DFT results

trigonal MgAgCl3 [P-31m], biaxially strained by -1.2% in the (11-20) plane / r2SCAN / ε_⊥ (normal to the (11-20) plane) 0.908 %
trigonal MgLaNi2P2 [P-3m1], biaxially strained by -0.5% in the (11-20) plane / r2SCAN / ε_⊥ (normal to the (11-20) plane) 0.354 %
hexagonal RbY2InS4 [P-6m2], biaxially strained by -1% in the (11-20) plane / r2SCAN / ε_⊥ (normal to the (11-20) plane) 0.684 %